First-principles data

initially bare tetragonal SrTiO3(001), SrO-ended, after replacing 2.5 O per nm² by 2 Br each, 1.21 nm² cell by r2SCAN+rVV10 (remark: a rebuilt layer, which a real surface needn't reach; from a provisional projection) → avg. Br–Ti ICOHP, added Br bonded to 4 Sr and 1 Ti -0.86 eV, avg. Br–Ti ICOBI, added Br coordinated by 4 Sr and 1 Ti atoms 0.15, average ICOHP per Br–Sr bond, added Br bound to 4 Sr and 1 Ti -0.73 eV, ⟨ICOBI⟩_Br–Sr bond order for added Br with 4 Sr and 1 Ti neighbours 0.10